Simulation summary

native copper oxide, modeled as Cu2O(100) with 5.6 bridging OH groups per nm², versus SiOCH, modeled as methylated amorphous SiO2 with 2.8 Si-CH3 and 1.4 OH groups per nm², initial uptake of bis(ethylcyclopentadienyl)ruthenium after the inhibitor acetylacetone (enol) (100 Pa; a layer with a one-molecule gap in each cell wherever it stays), precursor at 10 Pa
functional: transition-state theory on optB88-vdW//r2SCAN+rVV10 (no better than guessing on published processes)
remark: r2SCAN+rVV10 missed its lab check on sticking probabilities; first steps on ideal surfaces, not a film's selectivity; one patch of a glass that a learned potential made; the slab may have a lower form; this approach missed its lab check on selectivity; uptake on SiOCH may be too high; uptake on oxidised Cu may be too low
log₁₀ of the uptake-rate ratio of oxidized Cu to SiOCH at 250 °C: 5.9
log₁₀ of the uptake-rate ratio of oxidized Cu to SiOCH at 350 °C: 4.2